Calculated properties

hexagonal MgHf4InN2 [P-6m2, #187] was studied in rVV10, where its enthalpy of formation equals -0.92 eV per atom.
Within r²SCAN, tetragonal LaPtSn2Si [I4mm, #107] is found to have an enthalpy of formation of -0.73 eV per atom.